DFT results

Q: What does r2SCAN+rVV10//rev-vdW-DF2 give for the reaction Ni(tmeda)(CH3)Cl* + H* → Ni(tmeda)Cl* + CH4* on Al/Ni-terminated NiAl(110) (tmeda: tetramethylethylenediamine) (remark: this method puts whole depositions too far uphill; a bond is so stretched that an adsorbate may be little more than its pieces)?
A: The reaction energy (each species adsorbed separately) is -1.15 eV.

Task: estimate the rev-vdW-DF2//r2SCAN+rVV10 result for the reaction [C2H3O2]* + Ru(cymene)(chd) → [C2H3O2]Ru(cymene)* + chd (Ru(cymene)(chd) = (1,3-cyclohexadiene)(p-cymene)ruthenium) at a full inhibitor layer of acetic acid (bound by AcOH + OH* → C2H3O2* + H2O; 0.7 per nm²) on methylated amorphous SiO₂ with 2.8 × 10¹⁴ Si-CH₃/cm² and 1.4 × 10¹⁴ OH/cm² (SiOCH model) (surface cell area 1.45 nm²) (remark: not checked against measurements; one patch of a glass that a learned potential made; the slab may have a lower form).
Answer: reaction energy (from the separated reactants to the separated products) 2.10 eV

Q: What does optB88-vdW//rev-vdW-DF2 give for decomposition of adsorbed SiH₂N(CH₃)₂ to adsorbed N(CH₃)₂ and adsorbed SiH₂ on the Mo(110) surface (remark: not checked against measurements)?
A: The reaction energy (each species adsorbed separately) is -0.25 eV.

Task: estimate the optB88-vdW//rev-vdW-DF2 result for splitting of chemisorbed CH₃CHCH into adsorbed CH₃CCH and a hydrogen adatom on Al-terminated Al₃Ta(110) (remark: not checked against measurements).
Answer: reaction energy (each species adsorbed separately) 0.62 eV

Q: What does rev-vdW-DF2 give for IrCl(CO)₃_ads + SiH₃_ads → Ir(CO)₃_ads + SiH₃Cl_ads over Ir(111) (remark: this method puts whole depositions too far uphill)?
A: The reaction energy (each species adsorbed separately) is 0.70 eV.

Q: What does rev-vdW-DF2 give for WOI* → WO* + I* on W(110) (remark: this method puts whole depositions too far uphill)?
A: The reaction energy (each species adsorbed separately) is 0.29 eV.

Task: estimate the rev-vdW-DF2 result for the reaction MoF5* + Si* → MoF4* + SiF* on Si-terminated hexagonal MoSi2(10-11) (remark: this method puts whole depositions too far uphill; the surface itself rearranges).
Answer: reaction energy (each species adsorbed separately) -0.69 eV

Task: estimate the RPBE//rev-vdW-DF2 result for the reaction Mo(N(CH3)2)3(NH3)* → Mo(N(CH3)2)3* + NH3* on Mo/N-terminated β-Mo2N(001) (remark: this method puts whole depositions too far uphill; the program warned about an electronic state).
Answer: reaction energy (each species adsorbed separately) -1.59 eV

Q: What does optB88-vdW//rev-vdW-DF2 give for the reaction cyclo[CH2CH2CHCHCH]* → CpH* + H* on Si-terminated PtSi(011) (axes b < a < c) (remark: not checked against measurements)?
A: The reaction energy (each species adsorbed separately) is -0.43 eV.

Q: What does optB88-vdW//rev-vdW-DF2 give for splitting of chemisorbed SiHI into adsorbed SiI and a hydrogen adatom on Si-terminated Mo₅Si₃(110) (remark: not checked against measurements)?
A: The reaction energy (each species adsorbed separately) is -0.20 eV.

Task: estimate the optB88-vdW//rev-vdW-DF2 result for PF₂O* → PF₂* + O* on Co(0001) (remark: not checked against measurements).
Answer: reaction energy (each species adsorbed separately) 0.15 eV

Q: What does RPBE//rev-vdW-DF2 give for Hf(NH₂)I₄* → Hf(HI)(NH)I₃* on Hf/N-terminated HfN(100) (remark: this method puts whole depositions too far uphill; the program warned about an electronic state)?
A: The reaction energy (each species adsorbed separately) is 1.39 eV.

Q: What does RPBE//rev-vdW-DF2 give for the reaction Al(CH3)2(Cp)* → Al(CH3)2* + (Cp)* on Al/Co-terminated CoAl(110) (remark: this method puts whole depositions too far uphill)?
A: The reaction energy (each species adsorbed separately) is -0.97 eV.

Task: estimate the rev-vdW-DF2 result for the loss of one H atom from adsorbed CH₃CH₂CH to the Co/Si-terminated CoSi(100) surface, leaving CH₃CH₂C* and H* (remark: not checked against measurements).
Answer: reaction energy (each species adsorbed separately) 0.22 eV

Task: estimate the rev-vdW-DF2//r2SCAN+rVV10 result for the reaction MoCp2H2 → C10H11Mo* + H* (by C-H scission; MoCp2H2 = bis(cyclopentadienyl)dihydridomolybdenum) on bare Ru(0001) surface (surface cell area 1.01 nm²) (remark: not checked against measurements).
Answer: reaction energy (from the separated reactants to the adsorbed products) -3.51 eV

Q: What does optB88-vdW//rev-vdW-DF2 give for splitting of chemisorbed AlH₃Cl into adsorbed AlH₂Cl and a hydrogen adatom on Al-terminated θ-CuAl₂(001) (remark: this method puts whole depositions too far uphill)?
A: The reaction energy (each species adsorbed separately) is 0.24 eV.

Q: What does rev-vdW-DF2 give for the elementary step cyclo[CH(SiI₂)CHCHCHCH]* → cyclo[CH(SiI)CHCHCHCH]* + I* over Si-terminated IrSi(011) (lattice parameters b < a < c) (remark: not checked against measurements)?
A: The reaction energy (each species adsorbed separately) is -0.10 eV.

Q: What does HSE06-D3(BJ)//r2SCAN+rVV10 give for the reaction C3H9Si* + H2 → C3H10Si + H* at a full inhibitor layer of (dimethylamino)trimethylsilane (bound by SiMe3(NMe2) + H* → SiC3H9* + C2H7N; 2.7 per nm²) on amorphous WO₃ surface bearing 4.1 OH groups per square nanometer, a model of the native oxide on W metal (surface cell area 1.46 nm²) (remark: r2SCAN+rVV10 missed its lab check on layers' densities and losses; one patch of a glass that a learned potential made)?
A: The reaction energy (from the separated reactants to the adsorbed products) is 1.09 eV, the reaction energy (from the separated reactants to the separated products) is 1.56 eV and the desorption energy of the gaseous product is 0.47 eV.

Q: What does optB88-vdW//r2SCAN+rVV10 give for the reaction N-H* + Ru(EtCp)(dmpd) → N-Ru(dmpd)* + EtCpH (Ru(EtCp)(dmpd) = (2,4-dimethylpentadienyl)(ethylcyclopentadienyl)ruthenium) on a-Si₃N₄ with an areal density of 4.3 per nm² for NH₂ and 4.3 per nm² for NH (surface cell area 1.16 nm²) (remark: not checked against measurements; its edge-sharing tetrahedra may be unusually reactive; one patch of a glass that a learned potential made; the slab has a lower form)?
A: The reaction energy (from the separated reactants to the adsorbed products) is 0.30 eV, the reaction energy (from the separated reactants to the separated products) is 1.22 eV and the desorption energy of the gaseous product is 0.92 eV.

Q: What does RPBE//r2SCAN+rVV10 give for the reaction O-H* + GaMe3 → O-GaMe2* + CH4 (first ligand exchange) on wurtzite-phase ZnO(0001) ALD starting surface with 5.6 bridging hydroxyls (OH) per nm² (1.08 nm² supercell) (remark: not checked against measurements; the polar slab has an unscreened field)?
A: The reaction energy (from the separated reactants to the separated products) is -1.36 eV, the reaction energy (from the separated reactants to the adsorbed products, before desorption) is -0.86 eV and the desorption energy of the gaseous product is -0.50 eV.

Task: estimate the rev-vdW-DF2//r2SCAN+rVV10 result for the etch step (*Br)2(*O)3AlBr → the surface without it + AlBr3(g) (AlBr3 leaving; once the site has reacted with 3 HBr) on bare α-Al2O3(0001) (1.37 nm² cell) (remark: not checked against measurements; other bonds change too).
Answer: reaction energy (to the separated products) 5.52 eV

Task: estimate the optB88-vdW//rev-vdW-DF2 result for the reaction SiH2I* → SiH2* + I* on Si-terminated MnP-type RhSi(011) (axes b < a < c) (remark: not checked against measurements).
Answer: reaction energy (each species adsorbed separately) -0.09 eV

Task: estimate the r2SCAN on r2SCAN+rVV10 geometries result for the reaction Si-C + HF → Si-F + H-C of one molecule with one Si-C bond in amorphous organosilica (SiCOH) with a quarter of its siloxane linkages replaced by Si-CH₂-Si (represented by Si₃₂C₁₆O₄₈H₃₂) (one bond chosen as representative, 1.85 Å long, coordination 2 O + 2 C at the attacked Si and 2 H + 2 Si at the leaving C, angles to the bond at that C 105°, 109°, 118°) (remark: the same calculation in r2SCAN+rVV10 missed its lab check on reaction energies; the glass is a bond-switching model).
Answer: reaction energy (from the free gas and the empty glass, negative if favourable) -0.61 eV

Task: estimate the rev-vdW-DF2 result for the reaction TiCp2* + H* → Ti(Cp)* + CpH* on N/Ti-terminated TiN(100) (remark: this method puts whole depositions too far uphill).
Answer: reaction energy (each species adsorbed separately) 0.63 eV